First-principles data

| Formula | Space group | Case | Functional | Remark | Result |
|---|---|---|---|---|---|
| La-substituted Pbca Hf0.5Zr0.5O2 (antipolar orthorhombic), La/(all cations) = 12.5%, compensating O vacancy site fraction = 3.12% | - | film constrained in plane to the (001) net of the polar phase, biaxially strained by 0%, own lowest-energy orientation, alloy modeled by one Hf14Zr14La4O62 SQS | DFT (PBEsol) | not checked against measurements | short lattice constant of the pseudocubic cell 5.106 angstrom; second-longest pseudocubic lattice parameter 5.141 angstrom; longest edge of the pseudocubic cell 5.279 angstrom |
| bare (10-10)-oriented GaN surface | - | ordered monolayer of the phosphonic acid C10H6F17O3P (R-PO(OH)2 → RPO3H* + H*, R = 1H,1H,2H,2H-perfluorodecyl, H* on a surface anion), molecular coverage 2.43 nm⁻², 2 per periodic cell | rev-vdW-DF2 | this kind of calculation missed its lab check; protons moved, so the layer isn't quite the equation's product | coating thickness t (highest atom of the surface before coating to highest atom of the monolayer, H ignored) 11.1 angstrom |
| a regular Si-Si bond with added NH near the interface of SiO2 on Si0.5Ge0.5(001) strained to Si | - | 1.6 Å into the Si0.5Ge0.5 from interface 1 | HISS | one site in one model; shallow levels aren't counted; a lower structure may be missing | charge state stable throughout the band gap of Si0.5Ge0.5 0.00 e |
| NiF2(110) | - | reaction Ni(hfac)* + F* + Hhfac(g) → Ni(hfac)2* + HF(g) at a top Ni atom (originally bonded to 5 F), periodic surface cell, 1.20 nm² in area | rev-vdW-DF2//r2SCAN+rVV10 | not checked against measurements; crowded by its periodic images | reaction energy of the ligand uptake step 0.50 eV |
| amorphous In-Zn mixed oxide with a molar In-to-Zn ratio of 1:5 | - | Zn atom (bonded to 4 O; 2.38 Å from the defect) at interstitial H (charge +1; as a hydroxyl; nearest metals Zn at 2.3 Å, Zn at 2.4 Å, Zn at 2.5 Å, Zn at 2.5 Å and Zn at 2.8 Å) | HSE06 on r2SCAN geometries | such values missed their lab check; a learned potential made the glass | zinc-67 quadrupolar coupling C_Q 21.6 MHz |
| reaction Ir(EtCp)(chd)* → Ir(cyclo[CH2CHCHCHCHCH])(EtCp)* + H* on Ir(211) precovered with 7.7 NH per nm² | - | 1.82 nm² cell, chd: 1,3-cyclohexadiene | harmonic transition-state theory on r2SCAN+rVV10//rev-vdW-DF2 | the same calculation in rev-vdW-DF2 missed its lab check on clean surfaces' barriers; an adsorbate's ring lies on the surface, and has nearly left its metal; may be too fast, as any rise to the separated fragments isn't counted | log10 of the forward rate constant in s⁻¹ at 200 °C 5.4; log10 of the forward rate constant in s⁻¹ at 300 °C 6.6; log10 of the forward rate constant in s⁻¹ at 400 °C 7.5 |
| carborundum | P63mc, no. 186 | Fe_Si at the Si core of the basal-plane 90° Shockley partial dislocation, 4H polytype, Burgers vector 1/3⟨1-100⟩, line along ⟨11-20⟩, glide plane (0001), core structure: glide set, with the double-period reconstruction, one defect per 12.3 Å of line | HSE06 on r2SCAN geometries | not checked against measurements | Fermi level above the bulk VBM at which the defect in the bulk changes between charge states +2 and +1 0.07 eV; Fermi level above the bulk VBM at which the defect in the bulk changes between charge states +1 and 0 0.41 eV; Fermi level above the bulk VBM at which the defect in the bulk changes between charge states 0 and -1 0.88 eV; Fermi level above the bulk VBM at which the defect in the bulk changes between charge states -1 and -2 2.86 eV |
| HCN adsorbed on Si-terminated NbSi2(10-12) precovered with 3.9 Si per nm² | - | 1.53 nm² cell | rev-vdW-DF2 | this method missed its lab check on clean surfaces; the search may have missed a lower arrangement of the layer; the clean surface was searched harder than the layer | change in E_ads with respect to the pristine surface (positive = less strongly bound) 0.59 eV |
| amorphous Ga-Zn oxide (Ga:Zn = 1:5) | - | O atom (bonded to 1 Ga and 3 Zn; 3.66 Å from the defect) at interstitial H (charge +1; as a hydroxyl; nearest metals Zn at 2.3 Å, Zn at 2.4 Å, Zn at 2.4 Å, Ga at 2.6 Å and Zn at 3.1 Å) | HSE06 on r2SCAN geometries | such values missed their lab check; a learned potential made the glass; includes a lasting rearrangement of the glass | C_Q (e²qQ/h) of ¹⁷O 2.25 MHz |
| amorphous In-Zn oxide (In:Zn = 2:1) | - | O atom (bonded to 3 In; 3.38 Å from the defect) at an O vacancy (charge +2; the missing O was bonded to 3 In; nearest metals In at 2.0 Å, In at 2.5 Å, In at 3.4 Å, In at 3.5 Å and In at 3.7 Å) | LAK on r2SCAN geometries | such values missed their lab check; a learned potential made the glass | C_Q (e²qQ/h) of ¹⁷O 3.90 MHz |
| o-hafnium dioxide | Pca21, no. 29 | nitrogen-carbon pair (NO–CO), lowest-energy configuration for each charge state | r2SCAN meta-GGA | the supercell may bias an open shell's anisotropy; not checked against measurements | dE_f/dε for biaxial strain in the (001) plane, tension positive, q = 0 -321 meV/%; dE_f/dε (uniaxial stress ∥ [100], tensile ε > 0, q = 0) -128 meV/% |
| F on Se's site in free-standing monolayer GeSe (puckered) | - | - | rev-vdW-DF2 | the same atoms are lower as another defect; such values missed their lab check | acceptor ionization energy (-/0) 0.57 eV; (-/0) thermodynamic transition level below the conduction band edge 0.62 eV; (0/-1) transition level referenced to vacuum -4.15 eV |